{"compound": "P_Si–H complex near the interface between SiO₂ and the polar faces of 4H-SiC", "system": "0.8 Å deep in 4H-SiC, interface 1, Si-face (0001) 4H-SiC/SiO₂", "method": "HISS", "remark": "one site in one model; shallow levels aren't counted; its depth differs with its charge", "thermodynamically stable charge state with EF at the 4H-SiC valence band maximum [e]": 2, "defect charge state with the Fermi level at the conduction band edge of 4H-SiC [e]": 0.00}